Calculated properties

α-quartz SiO2(10-10) with 7.6 vicinal SiOH/nm², band of the symmetric C-H stretch of CH3 bonded to Si (3 modes per cell) at the reacting site after the step O-H* + SiMe3(NMe2) → O-SiMe3* + HNMe2, 1.3 nm² cell | r2SCAN+rVV10 (remark: the product may have lower forms) | ⟨d⟩ of the stretching bonds 1.094 Å | Cartesian interatomic force constant along the bond 30.1 eV/Å²